DFT results

Calculations on monoclinic WNb [P2_1/m] with PBEsol yield a V/N of 16 Å³/atom.

With PBEsol+U, we obtain for AgCuGa2O4 [P-6m2] a V/N of 11 Å³/atom.

Calculations on monoclinic Cs2HgPo2 [C2/m] ([001] axis strained uniaxially by +1.5%) with PET-MAD-S 1.6 (machine-learned potential) yield a V/N of 52 Å³/atom.

Calculations on ScCu4ZnAl2 [P4/mmm] with HSE06 yield a V/N of 14 Å³/atom.